Formula, Space group, Case, Theory, Calculated E_gap [eV]
AgBrCl, Cm, "atomically thin sheet, 3-layer stack", HSE06+D3(BJ), 0.0
lanthanum antimonide (LaSb), -, "(110)-oriented film, approximately 15 Å thick, with Gd on the outermost La sites", HSE03, 0.0
Mg2Ge2P3Sb, C2, -, revPBE0, 2.3
ScAu2Zn2Ga, P-3m1, -, HISS, 0.0
Cd2GeTe4, I-42m, -, HSE, 1.9
Ba3Sr4, I4/mmm, -, HSE, 0.0
Pd4AuSn, C2/m, "(110) surface, 14.2 Å thick film", HSE, 0.0
MgSc2SnO6, -, "(10-10)-oriented film, thickness: approx. 9 Å, indexing: ordered cell, substitution: Al for outermost Sc", HSE, 2.1